{"formula": "Si: the Si(001) surface with 3 Al and 1 O added, structure a3e9b5", "xc": "PBEsol", "energy relative to the starting structure [eV]": -0.57}